Computed values

crystal	system	theory	remark	log₁₀ of the rate of crossing the barrier from the gas, per free site, in s⁻¹, at p = 1 Torr and T = 100 °C	log₁₀ of the rate of crossing the barrier from the gas, per free site, in s⁻¹, at p = 1 Torr and T = 200 °C	log₁₀ of the rate of crossing the barrier from the gas, per free site, in s⁻¹, at p = 1 Torr and T = 300 °C	log₁₀ of the rate of crossing the barrier from the gas, per free site, in s⁻¹, at p = 1 Torr and T = 400 °C	lg(k/s⁻¹), adsorbed state → TS, at 100 °C	lg(k/s⁻¹), adsorbed state → TS, at 200 °C
α-cristobalite SiO2(101) with 4.9 single silanols per nm²	reaction O-Mn(iPr-amd)* + H2O → O-Mn(OH)* + HiPr-amd (co-reactant's ligand exchange; following O-H* + Mn(iPr-amd)2 → O-Mn(iPr-amd)* + HiPr-amd; the grafted Mn is bonded to one O and one OH of the surface; iPr-amd = N,N'-diisopropylacetamidinato), 1.63 nm² cell	transition-state theory on r2SCAN+rVV10	this method missed its lab check on barriers; a higher saddle may lie on the way; a lower path may exist; the products lie above the transition state; the saddle may be that of another motion	4.9	4.6	4.3	4.2	5.7	7.6